Crystal, Symmetry, System, Method, Result
EuIr4Rh4Co4, "I4/mmm, No. 139", -, PBE+U, largest spin moment on one atom 6.620 μB
KNaTl2Cl8, "I-4, No. 82", -3% [100] uniaxial strain, DFT-PBEsol, electron effective mass 0.51 m_e
NiPd2CuSn4, C2/m, -, DFT-r2SCAN, shortest distance from Pd to its first shell of neighbours 2.617 Å; longest distance from Pd to its first shell of neighbours 2.747 Å
Sr3ZrTi2O9, "P-3m1, No. 164", -, DFT-HSE06, electron effective mass 0.59 m_e